beta-Ga2O3 (C2/m, no. 12), Ni-on-Ga substitution, octahedrally coordinated Ga site, q = +1, defect density 1e20 cm⁻³, without phonon-carrier scattering, orientation-averaged by HSE06 (partly with r²SCAN force constants) + T-matrix and Boltzmann transport (remark: the same calculation in r2SCAN missed its lab check on dopants that give free carriers; the defect's scattering is probably a little low; the change in the bonds probably reaches beyond the atoms calculated) → lattice thermal conductivity (T = 300 K, boundary mean free path Λb = 20 nm) 5.31 W/m-K, lattice thermal conductivity (T = 300 K, boundary mean free path Λb = 100 nm) 8.46 W/m-K, lattice thermal conductivity (T = 300 K, boundary mean free path Λb = 1000 nm) 12.7 W/m-K
zinc-blende InP (F-43m), Fe on In's site, charge -1, spin 2, about D2d symmetry, nucleus: P with 1 Fe at 2.43 Å and 3 In at 2.54 to 2.55 Å, 2.43 Å from the atom with the most spin, mean of 4 alike by DD-PBE0 on HSE06 geometries (remark: the isotropic part lacks core polarization) → isotropic ³¹P hyperfine coupling constant 28.1 MHz, ³¹P anisotropic hyperfine coupling constant b (A∥ = a + 2b) 2.14 MHz
monoclinic (P21/c) ZrO2 with Sc on 12.5% of the cation sites and Mo on 6.25% of the cation sites, stress-free, one quasi-random Zr26Sc4Mo2O64 cell by r²SCAN+rVV10 → effective CN of Sc 6.5, mean bond length at Sc sites 2.149 Å, effective CN of Zr 6.7, mean bond length at Zr sites 2.137 Å, effective CN of Mo 5.9, mean bond length at Mo sites 1.952 Å
galena (PbS), Cr interstitial by r²SCAN+rVV10 (remark: a lower state may be missing) → N_unpaired (q = +3) 3, N_unpaired (q = +2) 4, N_unpaired (q = +1) 5, Cr local moment for q = +3 (PAW sphere) 2.72 μ_B, Cr local moment for q = +2 (PAW sphere) 3.20 μ_B, Cr local moment for q = +1 (PAW sphere) 3.50 μ_B
Mg3CdTe4 (P-43m), Bi on Mg's site, an ordered alloy by r²SCAN+rVV10 → shortest Bi–Te bond length, q = 0 3.03 Å, off-center distance of the Bi dopant, charge state 0 0.84 Å, shortest Bi–Te bond length, q = -1 3.05 Å, off-center distance of the Bi dopant, charge state -1 1.13 Å
pristine Ir(111), ordered monolayer of the carboxylic acid C12H24O3 (R-COOH → RCOO* + ½ H2, R = 11-hydroxyundecyl), 5.24 molecules per square nanometre, with 1 in the computational cell by optB88-vdW on rev-vdW-DF2 geometries (remark: not checked against measurements; a thicker slab probably binds a little more strongly) → reaction energy per molecule relative to the uncoated surface and gas-phase molecules (negative = favorable) -2.08 eV
gaseous TeMe, name: methyltellurium by binary-encounter-Bethe (BEB) theory on G0W0 levels//ωB97X-D3(BJ) (remark: not checked against measurements) → peak position of the electron-impact ionization cross section 55 eV
a C vacancy near the interface of Al2O3 on 4H-SiC(0001), 1.4 Å into the 4H-SiC from interface 1, the Si face, (0001), of 4H-SiC against Al2O3, at a site bonded to 4 Si by DFT-HSE06 (remark: one site in one model; the defect moves or rebonds away from this site) → total spin magnetization in charge state +1 1 μ_B, shortest Si···Si separation across the vacancy, charge state +1 3.08 Å, peak single-atom spin from Hirshfeld population analysis, on Si, in the +1 charge state 0.47 μ_B
cubic GaAs, Ga on the As site neighboring a C-on-As substitution, lowest formation energy configuration for each q by HSEsol (remark: the spin is unsure) → lowest eigenvalue of the elastic dipole tensor in charge state -1, with the Fermi level at the VBM (positive for lattice expansion) -16.2 eV, middle principal elastic dipole moment at charge -1, Fermi level at VBM (sign convention: positive expands the crystal) -7.9 eV, maximum eigenvalue of the elastic dipole tensor Pij for q = -1 and EF = E_VBM (positive = expansive) -4.6 eV
bare Re(0001), reaction H2O → OH* + H* (dissociative adsorption), 1.05 nm² cell by r²SCAN+rVV10 → change in activation energy on including ZPE, with the adsorbed state as the initial state -0.19 eV, ZPE(TS) − ZPE(separated reactants) -0.11 eV, ZPE shift of the initial-state adsorption energy (before reaction) 0.08 eV, zero-point correction to ΔE_rxn, from the separated reactants to the product -0.02 eV
formation of CoH(C2H5)I(PF3)3 from CoH(PF3)3 and CH3CH2I by gas-phase oxidative addition by transition-state theory with Eckart tunneling on r²SCAN-D4//ωB97X-D3(BJ) (remark: the same calculation in ωB97M-V missed its lab check on rates; may be far slower at low pressure; backside and radical paths weren't searched) → common logarithm of the high-pressure limiting rate coefficient in cm³ molecule⁻¹ s⁻¹ at 100 °C -18.4, common logarithm of the high-pressure limiting rate coefficient in cm³ molecule⁻¹ s⁻¹ at 200 °C -17.9, common logarithm of the high-pressure limiting rate coefficient in cm³ molecule⁻¹ s⁻¹ at 300 °C -17.5, common logarithm of the high-pressure limiting rate coefficient in cm³ molecule⁻¹ s⁻¹ at 400 °C -17.2
a-InGaZnO (In:Ga:Zn = 2:3:1), O atom (neighbours Ga at 1.83 Å (which has 4 O), In at 2.12 Å (4 O), In at 2.13 Å (4 O); 2.69 Å from the defect) at an O vacancy (charge 0; the missing O was bonded to 3 In; nearest metals In at 1.4 Å, In at 2.1 Å, In at 2.2 Å, Ga at 3.1 Å and Zn at 3.3 Å) by HSE06 ΔSCF on r²SCAN geometries (remark: not checked against measurements; a learned potential made the glass) → O 1s core-level binding energy shift relative to the O average in the defect-free film -0.11 eV